Simulation summary

RPBE gives the (10-14) surface plane of rhombohedral CeLaN2 (space group R-3m, No. 166) a ΔE_O (RPBE) of -0.877 eV.
RPBE predicts that the (301) surface of Ni8As (space group I4/mmm) has a ΔE_O (RPBE) of 0.175 eV.
RPBE gives the (010) surface plane of orthorhombic FeGe2Mn3 (space group Ibam, No. 72) a ΔE_O (RPBE) of 0.33 eV, a ΔE_C (RPBE) of 2.92 eV and a RPBE adsorption energy difference E_ads(C) − E_ads(O) of 2.59 eV.
RPBE predicts that the (001) surface plane of tetragonal AsErSe (space group P4/nmm, No. 129) has a ΔE_O (RPBE) of 1.17 eV, an adsorption energy of CO calculated with the RPBE functional of -0.22 eV and an O adsorption energy minus CO adsorption energy (RPBE) of 1.39 eV.
RPBE gives the (210) surface plane of orthorhombic BCo (space group Pnma, No. 62) a ΔE_O (RPBE) of -0.32 eV, a ΔE_C (RPBE) of 2.76 eV and a RPBE adsorption energy difference E_ads(C) − E_ads(O) of 3.074 eV.
RPBE gives the (11-20) surface plane of rhombohedral IrO3 (space group R-3c, No. 167) (remark: relaxed again to a volume 8% larger than its try's) a ΔE_O (RPBE) of 3.01 eV, an adsorption energy of OH calculated with the RPBE functional of 1.30 eV and an O adsorption energy minus OH adsorption energy (RPBE) of 1.71 eV.
RPBE gives the (010) surface plane of monoclinic CuGeP3Si (space group Cm, No. 8) a ΔE_O (RPBE) of 0.22 eV.
RPBE gives the (010) surface plane of wurtzite-stannite Cu2GeS4Zn (space group Pmn21, No. 31) a ΔE_O (RPBE) of 2.17 eV, an adsorption energy of OH calculated with the RPBE functional of 1.23 eV and an O adsorption energy minus OH adsorption energy (RPBE) of 0.94 eV.
RPBE gives the (001) surface plane of orthorhombic Fe14GaMn (space group Cmmm, No. 65) a ΔE_O (RPBE) of -0.719 eV.
RPBE gives the (112) surface of TiW2Re (space group Immm) a ΔE_O (RPBE) of -1.881 eV.
RPBE predicts that the (10-14) surface of HfTiN2 (space group R-3m) (slab: large) has a ΔE_O (RPBE) of -0.85 eV.
RPBE predicts that the (310) surface plane of monoclinic AlCo4Fe (space group C2/m, No. 12) has a ΔE_O (RPBE) of -0.441 eV.
RPBE predicts that the (110) surface plane of quaternary Heusler CoMnNiSn has a ΔE_O (RPBE) of -0.083 eV.
RPBE predicts that the (110) surface plane of chalcopyrite AgGaTe2 has a ΔE_O (RPBE) of 1.36 eV, an adsorption energy of CO calculated with the RPBE functional of -0.02 eV and an O adsorption energy minus CO adsorption energy (RPBE) of 1.38 eV.
RPBE gives the (001) surface plane of tetragonal GeHfV (space group I4/mmm, No. 139) a ΔE_O (RPBE) of -1.757 eV.
RPBE gives the (010) surface of Y2GaAs (space group Cmcm) a ΔE_O (RPBE) of -1.62 eV, an adsorption energy of CO calculated with the RPBE functional of -1.08 eV and an O adsorption energy minus CO adsorption energy (RPBE) of -0.53 eV.
RPBE predicts that tetragonal DyLi3Pd8Sn4 (space group P4/mmm, No. 123) (remark: −0.21 eV on another face) has a ΔE_O (RPBE) of -0.93 eV.
RPBE predicts that the (111) surface of PaIr3 (space group Pm-3m) has a ΔE_O (RPBE) of -0.46 eV, a ΔE_N (RPBE) of -0.13 eV and a RPBE adsorption energy difference E_ads(N) − E_ads(O) of 0.337 eV.
RPBE gives the (114) surface of FePd7 (space group I4/mmm) a ΔE_O (RPBE) of 0.88 eV, an adsorption energy of CO calculated with the RPBE functional of -1.55 eV and an O adsorption energy minus CO adsorption energy (RPBE) of 2.424 eV.
RPBE gives the (001) surface plane of tetragonal Ge2W (space group I4/mmm, No. 139) a ΔE_O (RPBE) of 0.69 eV, an adsorption energy of CO calculated with the RPBE functional of -0.49 eV and an O adsorption energy minus CO adsorption energy (RPBE) of 1.18 eV.
RPBE gives the (10-17) surface plane of rhombohedral BiIn2Te (space group R-3m, No. 166) (remark: relaxed again to a volume 9% larger than its try's) a ΔE_O (RPBE) of 0.83 eV, an adsorption energy of CO calculated with the RPBE functional of -0.02 eV and an O adsorption energy minus CO adsorption energy (RPBE) of 0.85 eV.
RPBE predicts that the (001) surface of RbSn3As3 (space group Pnma) (remark: relaxed again to a c axis 9% longer than its try's) has a ΔE_O (RPBE) of 0.27 eV, an adsorption energy of CO calculated with the RPBE functional of -0.10 eV and an O adsorption energy minus CO adsorption energy (RPBE) of 0.37 eV.
RPBE predicts that the (131) surface plane of orthorhombic Ge2NiY (space group Cmcm, No. 63) has a ΔE_O (RPBE) of -0.816 eV.
RPBE gives the (10-10) surface plane of trigonal AlHfMn8Zr2 (space group P3m1, No. 156) a ΔE_O (RPBE) of -2.56 eV, a ΔE_C (RPBE) of 0.74 eV and a RPBE adsorption energy difference E_ads(C) − E_ads(O) of 3.30 eV.